Within DFT (PBEsol), a 2D form of 1T-TiSe₂ (4-layer slab) is found to have a density of states N(E) averaged over approximately EF ± 0.2 eV of 0.315 states/eV per atom.

a HfZr₂N₃(010) slab (space group C2/m) (4.8 Å thick film) was studied in optB88-vdW, where its density of states N(E) averaged over approximately EF ± 0.2 eV equals 0.627 states/eV per atom.

a Li₅TlIn(112̄0) slab (space group R3m) (11.4 Å thick film) was studied in DFT-LDA (remark: doubtful), where its density of states N(E) averaged over approximately EF ± 0.2 eV equals 0.398 states/eV per atom.

Within rev-vdW-DF2, a bcc Cr(001) slab (9.9 Å thick film) (remark: doubtful) is found to have a density of states N(E) averaged over approximately EF ± 0.2 eV of 1.267 states/eV per atom.

Within PBE+D3(BJ), ZrTe₂ (space group P3̄m1) is found to have a density of states N(E) averaged over approximately EF ± 0.2 eV of 0.339 states/eV per atom and a mean Fermi velocity ⟨vF⟩ of 5.353 10⁵ m/s.

Within DFT (PBEsol), a thin (010)-oriented layer of PdAuSn₈ (about 12 Å thick, orientation given in the ordered crystal's axes, with bismuth in place of the outermost tin) (remark: doubtful) is found to have a density of states N(E) averaged over approximately EF ± 0.2 eV of 0.559 states/eV per atom.

Within DFT (PBE), a CuSi₂P₃(112̄0) slab (space group P3m1) (7.5 Å thick film) is found to have a density of states N(E) averaged over approximately EF ± 0.2 eV of 0.495 states/eV per atom.

a RbNiFeAs₂(100) slab (space group I4̄m2) (3.8 Å thick film) was studied in DFT (PBE) (remark: doubtful), where its density of states N(E) averaged over approximately EF ± 0.2 eV equals 0.931 states/eV per atom.